One Xe atom in hydrogenated amorphous SiCN with 21 atomic percent hydrogen (simulated as Si₄₆N₃₂C₂₆H₂₈) (bottleneck ring of one model cell (10 Si, 5 C, 5 N), center-to-nearest-atom distance 1.66 Å in the undisturbed glass, minimum contact distance 2.37 Å (Xe···H)) was studied in transition-state theory on r²SCAN+rVV10 (remark: not checked against measurements; the glass is a bond-switching model; counted from a lower form of the glass; uncertain by an order of magnitude or more; a real film may be far more permeable), where its cell-specific log10 permeability (mol/(m s Pa), dilute gas, T = 25 °C) equals -81.2, its cell-specific log10 permeability (mol/(m s Pa), dilute gas, T = 200 °C) equals -56.6 and its cell-specific log10 permeability (mol/(m s Pa), dilute gas, T = 400 °C) equals -44.2. N2 adsorbed on Si-terminated ZrSi2(021) (axes c < a < b) was studied in rev-vdW-DF2 (remark: this method missed its lab check), where its surface binding energy of the adsorbate, Eb (negative if bound) equals -0.37 eV and its reaction energy of formation from gaseous NH₃ and gaseous H₂ equals 1.32 eV. Within r²SCAN+rVV10, the reaction Ru(chd)(CO)3 → C9H7O3Ru* + H* (by C-H scission; Ru(chd)(CO)3 = tricarbonyl(1,3-cyclohexadiene)ruthenium) at a full inhibitor layer of bis(dimethylamino)dimethylsilane (bound by SiMe2(NMe2)2 → SiC6H17N2* + ½ H2; 1.9 per nm²) on bare ruthenium(0001) (slab cell with a surface area of 1.57 nm²) (remark: not checked against measurements; an unconfirmed saddle; the inhibitors move aside, over an unknown barrier) is found to have a ΔE‡ relative to the separated reactants of 0.39 eV, an Ea from the adsorbed state of 0.99 eV and a change in transition-state energy due to the inhibitor (inhibited − uninhibited, most favorable site on each) of 3.38 eV. an isolated Mo adatom at a close-packed step edge of Ir(100) was studied in transition-state theory on PBEsol with r²SCAN+rVV10's prefactor (remark: the same calculation in r2SCAN+rVV10 missed its lab check on barriers), where its downhill hop rate across the step edge, per path, 25 °C equals 5.1e-21 s⁻¹, its downhill hop rate across the step edge, per path, 100 °C equals 2.1e-14 s⁻¹, its downhill hop rate across the step edge, per path, 250 °C equals 7.2e-07 s⁻¹ and its downhill hop rate across the step edge, per path, 400 °C equals 0.011 s⁻¹. C(Al) in w-aluminium nitride (charge state -1, off-center C, free-carrier scattering neglected, defect concentration 1×10²⁰ cm⁻³, directionally averaged) was studied in PBEsol (partly with r²SCAN force constants) + T-matrix and Boltzmann transport (remark: the same calculation in r2SCAN missed its lab check on dopants that give free carriers; the defect's scattering is probably a little low), where its lattice thermal conductivity reduction at room temperature equals 48 % and its excess thermal resistivity at room temperature equals 3.0 m K/kW. An O atom (bonded to 1 In, 1 Ga and 1 Zn; to 2 In and 1 Ga without the defect; 2.38 Å from the defect) at an O vacancy (charge +2; the missing O was bonded to 3 In and 1 Zn; nearest metals In at 2.1 Å, Zn at 2.1 Å, In at 2.3 Å, In at 2.7 Å and In at 3.3 Å) in amorphous oxide with a metal composition of In:Ga:Zn = 2:1:2 was studied in r2SCAN meta-GGA (remark: such values missed their lab check; a learned potential made the glass; the sign means little, as η is near 1), where its ¹⁷O QCC (C_Q) equals 4.62 MHz and its quadrupole asymmetry parameter η equals 0.90. Within LAK on r²SCAN geometries, a Zn atom (neighbours O at 1.95, 2.00, 2.11, 2.16 and 2.17 Å; nearest metal In at 3.16 Å; 4.5 Å from the defect) at interstitial H (charge 0; as H on metal; nearest metals Zn at 1.8 Å, Zn at 2.4 Å, Ga at 2.4 Å, In at 2.5 Å and In at 2.9 Å) in amorphous InGaZnO₄ (remark: a learned potential made the glass; this form is never the stable one in HSE06) is found to have a s-orbital spin population in the atom's PAW sphere of -0.001 electrons, a p contribution to the atom's net spin in its projector augmented-wave (PAW) sphere of 0.001 electrons and a d contribution to the atomic spin moment inside the PAW sphere of 0.008 electrons. sulfur grain boundary diffusion in fcc copper at the Σ9 (221)[1-10] symmetric tilt GB was studied in RPBE (remark: the same calculation in r2SCAN missed its lab check), where its E_segr vs the solute in its ground-state site in bulk Cu (<0 = bound) equals -0.60 eV. Within rev-vdW-DF2, Co(CH₂CHCH₂)(CO)₃(ad) → Co(CH₂CHCH)(CO)₃(ad) + H(ad) on Co/Si-terminated CoSi(100) precovered with 14.1 × 10¹⁴ Si atoms/cm² (lateral cell area: 1.56 nm²) (remark: this method missed its lab check on clean surfaces' barriers; the surface itself rearranges; the clean surface was searched harder than the layer; the clean surface's cell may differ in width; it binds differently on the clean surface) is found to have a ΔEa,app (covered − clean), with gas-phase reference states of 1.60 eV. the gas-phase reaction GeMe4 + HF → GeMe3F + CH4 was studied in transition-state theory on ωB97M-V//PBE0-D3(BJ) (remark: not checked against measurements; the barrier from the reactants' complex may be much higher), where its common logarithm of the pseudo-unimolecular rate constant in s⁻¹ at 200 °C with the co-reactant at 100 Pa equals -12.4, its common logarithm of the pseudo-unimolecular rate constant in s⁻¹ at 300 °C with the co-reactant at 100 Pa equals -9.7 and its common logarithm of the pseudo-unimolecular rate constant in s⁻¹ at 400 °C with the co-reactant at 100 Pa equals -7.7. Within one-shot HSE06 on r²SCAN+rVV10 orbitals and geometries, a vacuum-separated HfO₂ (010) slab containing 6 cation planes and constructed from the non-centrosymmetric orthorhombic structure (space group Pca2_1) (c as polar axis, both surfaces N-substituted, each with 1 × 2 N replacing 1 × 3 O per 26 Å²) (remark: not checked against measurements) is found to have a specific surface energy (mean of both faces, relative to the crystal and free NH3 and H2O at 0 K) of 4.70 J/m², a relative energy (references: monoclinic P21/c bulk, free NH₃ and free H₂O, 0 K) of 1359.0 meV per cation, a relative energy of the parent bulk polymorph, referenced to bulk monoclinic P21/c of 71.9 meV per cation, a formation energy from the clean slab per 2 N substituted for 3 O (NH₃ consumed, H₂O released, negative if exothermic) of 4.546 eV and an ionisation potential shift relative to the clean slab (measured from the bulk valence band maximum, averaged over the two faces) of -0.29 eV. gaseous In(dmap)2Cl (from the crystal with space group P-1, 2 formula units per primitive cell, hypothetical packing copied from the Ga analogue) was studied in rev-vdW-DF2, where its electric dipole moment equals 2.14 D, its ⟨In–Cl⟩ equals 2.399 angstrom, its ⟨In–O⟩ equals 2.074 angstrom and its ⟨In–N⟩ equals 2.368 angstrom.